Calculated properties

[r²SCAN+rVV10] short-circuited Cu(111)/wurtzite Al0.86Sc0.14N(0001)/Cu(111) capacitor, 8 cation planes thick, ordered alloy with zigzag chains of the rarer cation, fcc Cu strained to fit the film, abrupt single-domain model, at the interface that the polarization points away from (remark: not checked against measurements): areal density of Sc(film)–Cu(electrode) contacts = 6.6 per nm², min. contact length (film Sc to electrode Cu) = 2.71 Å, mean contact distance between the film's scandium and the electrode's copper atoms = 3.01 Å